monoclinic C₂H₈N₂ [P2₁/c, monoclinic]
functional: r2SCAN+D4
theoretical direct band gap: 4.805 eV